r2SCAN+U predicts that tetragonal MnNiO6Ta in P42nm has an atomic volume of 10.2 Å³/atom. r2SCAN meta-GGA predicts that cubic AuGaMgPd in F-43m has an atomic volume of 15.8 Å³/atom. r2SCAN meta-GGA predicts that hexagonal AsCTiV in P-6m2 has an atomic volume of 12.5 Å³/atom. r2SCAN meta-GGA predicts that tetragonal Au2LaRh in I4/mmm has an atomic volume of 19.8 Å³/atom.